[DFT (r2SCAN)] Ca2Mg6Zn (space group C2/m): ε_2 at 0.5 eV excluding the intraband (Drude) term = 119, ε_2 at 0.75 eV excluding the intraband (Drude) term = 86, ε_2 at 1 eV excluding the intraband (Drude) term = 48, ε_2 at 1.25 eV excluding the intraband (Drude) term = 28, ε_2 at 1.5 eV excluding the intraband (Drude) term = 19, ε_2 at 2 eV excluding the intraband (Drude) term = 9.4
[r2SCAN+rVV10] tetragonal AlCsSi (space group P4/nmm, No. 129): unscreened Drude plasma energy = 2.13 eV, lowest of the three principal unscreened plasma energies = 0.36 eV, lowest plasmon energy = 0.63 eV, extent of the optically clear region above the plasmon energy = 0.00 eV, solar absorptance α_s (opaque) = 63 %, T_vis of a 10 nm film = 38 %
[DFT (r2SCAN)] monoclinic CsO4RbRu (space group P21/m, No. 11): formation energy per atom = -1.47 eV atom⁻¹
[DFT (r2SCAN)] orthorhombic zinc metagermanate (space group Pmma, No. 51): Ge–O nearest-neighbor distance = 1.73 Å, Zn–O nearest-neighbor distance = 1.98 Å